Calculated properties

Ba₆PtAu in P3̄1c | r²SCAN | bulk modulus K 14 GPa
Y₂W₂C₃ in C2/m | r²SCAN | bulk modulus K 178 GPa
Cd4TeSeS2 in I-4 | r2SCAN+rVV10 | bulk modulus K 55 GPa
MgRu₂Si₂ in I4/mmm | r²SCAN | bulk modulus K 159 GPa